Simulation summary

Q: What does r²SCAN give for V6PtGe [Pm-3]?
A: The unscreened plasma energy of the conduction electrons is 1.95 eV, the unscreened plasma energy (minimum over polarisation directions) is 1.89 eV, the lowest plasmon frequency is 18.08 eV, the Q_LSP (−ε′/ε″) at 633 nm is 0.25, the solar absorptance of an opaque sample is 35 % and the visible light transmission (VLT) through a 10 nm film is 13 %.